Computed values

Within PET-MAD, harmonic, on a structure that the potential relaxed and DFT didn't, TaPd$_2$Ge$_3$ (space group Pmc2$_1$, #26) is found to have a lowest optical phonon at Γ (negative if imaginary) by a learned potential of 81 cm⁻¹, a highest phonon at Γ without the LO shift by a learned potential of 250 cm⁻¹, a lowest phonon among the waves that double the cell (negative if imaginary) by a learned potential of 43 cm⁻¹, a most imaginary phonon (negative, or 0 if there is none) by a learned potential of 0 cm⁻¹, a top of the phonon spectrum by a learned potential of 260 cm⁻¹ and a mean phonon frequency by a learned potential of 155 cm⁻¹.

Within PET-OMat, harmonic, on a structure that the potential relaxed and DFT didn't, La$_2$V$_5$Sb$_3$ (space group Amm2, #38) is found to have a lowest optical phonon at Γ (negative if imaginary) by a learned potential of 24 cm⁻¹, a highest phonon at Γ without the LO shift by a learned potential of 304 cm⁻¹, a lowest phonon among the waves that double the cell (negative if imaginary) by a learned potential of 11 cm⁻¹, a most imaginary phonon (negative, or 0 if there is none) by a learned potential of 0 cm⁻¹, a top of the phonon spectrum by a learned potential of 306 cm⁻¹ and a mean phonon frequency by a learned potential of 156 cm⁻¹.

CuGaO (space group C2/m) was studied in PET-MAD, harmonic, on a structure that the potential relaxed and DFT didn't, where its lowest optical phonon at Γ (negative if imaginary) by a learned potential equals 21 cm⁻¹, its highest phonon at Γ without the LO shift by a learned potential equals 784 cm⁻¹, its lowest phonon among the waves that double the cell (negative if imaginary) by a learned potential equals -59 cm⁻¹, its most imaginary phonon (negative, or 0 if there is none) by a learned potential equals -59 cm⁻¹ and its top of the phonon spectrum by a learned potential equals 811 cm⁻¹.

Within PET-MAD, harmonic, on a structure that the potential relaxed and DFT didn't, InAl$_2$TiO$_6$ (space group R32, #155) is found to have a lowest optical phonon at Γ (negative if imaginary) by a learned potential of 23 cm⁻¹, a highest phonon at Γ without the LO shift by a learned potential of 812 cm⁻¹, a lowest phonon among the waves that double the cell (negative if imaginary) by a learned potential of 15 cm⁻¹, a most imaginary phonon (negative, or 0 if there is none) by a learned potential of 0 cm⁻¹, a top of the phonon spectrum by a learned potential of 823 cm⁻¹ and a mean phonon frequency by a learned potential of 415 cm⁻¹.

LuAl$_3$O$_6$ (space group C2/c, #15) was studied in PET-MAD, harmonic, on a structure that the potential relaxed and DFT didn't, where its lowest optical phonon at Γ (negative if imaginary) by a learned potential equals 92 cm⁻¹, its highest phonon at Γ without the LO shift by a learned potential equals 876 cm⁻¹, its lowest phonon among the waves that double the cell (negative if imaginary) by a learned potential equals 71 cm⁻¹, its most imaginary phonon (negative, or 0 if there is none) by a learned potential equals 0 cm⁻¹, its top of the phonon spectrum by a learned potential equals 927 cm⁻¹ and its mean phonon frequency by a learned potential equals 443 cm⁻¹.

Within a learned potential, harmonic, on a structure that the potential relaxed and DFT didn't, Fe$_{11}$CuAl$_{22}$ (space group P4/mmm, #123) is found to have a lowest optical phonon at Γ (negative if imaginary) by a learned potential of 39 cm⁻¹, a highest phonon at Γ without the LO shift by a learned potential of 461 cm⁻¹, a lowest phonon among the waves that double the cell (negative if imaginary) by a learned potential of 19 cm⁻¹, a most imaginary phonon (negative, or 0 if there is none) by a learned potential of 0 cm⁻¹, a top of the phonon spectrum by a learned potential of 464 cm⁻¹ and a mean phonon frequency by a learned potential of 281 cm⁻¹.

Within PET-MAD, harmonic, on a structure that the potential relaxed and DFT didn't, BaPdAl$_2$O$_5$ (space group Cmcm, #63) is found to have a lowest optical phonon at Γ (negative if imaginary) by a learned potential of 71 cm⁻¹, a highest phonon at Γ without the LO shift by a learned potential of 938 cm⁻¹, a lowest phonon among the waves that double the cell (negative if imaginary) by a learned potential of 12 cm⁻¹, a most imaginary phonon (negative, or 0 if there is none) by a learned potential of 0 cm⁻¹, a top of the phonon spectrum by a learned potential of 938 cm⁻¹ and a mean phonon frequency by a learned potential of 394 cm⁻¹.

TiInC (space group Pmmn, #59) was studied in PET-MAD, harmonic, on a structure that the potential relaxed and DFT didn't, where its lowest optical phonon at Γ (negative if imaginary) by a learned potential equals 2 cm⁻¹, its highest phonon at Γ without the LO shift by a learned potential equals 647 cm⁻¹, its lowest phonon among the waves that double the cell (negative if imaginary) by a learned potential equals 1 cm⁻¹ and its top of the phonon spectrum by a learned potential equals 703 cm⁻¹.